Task: estimate the LDA result for ordered In0.2Al0.8Sb (space group I-4m2, no. 119) ((001) biaxial strain, ε = -1.6%).
Answer: strain-induced change in total energy 4.022 meV per atom and mean in-plane normal stress in the tension-positive convention -1.403 GPa

Task: estimate the TM result for Ca3GaO (space group Pm-3m) (-0.8% biaxial strain in the (001) plane) (remark: doubtful: the k-mesh, or the interpolation on it, may be too coarse).
Answer: strain-induced change in total energy 1.400 meV per atom and mean in-plane normal stress in the tension-positive convention -0.777 GPa